When an In atom (bonded to 6 O; 3.80 Å from the defect) at an O vacancy (charge 0; the missing O was bonded to 1 In, 2 Ga and 1 Zn; nearest metals In at 1.2 Å, Ga at 1.7 Å, Ga at 2.3 Å, Zn at 2.6 Å and In at 3.6 Å) in amorphous InGaZnO4 generated with a cooling rate of 270 K/ps is calculated with HSE06 on r²SCAN geometries (remark: such values missed their lab check, which had only other elements; a learned potential made the glass), the ¹¹⁵In C_Q is -204 MHz.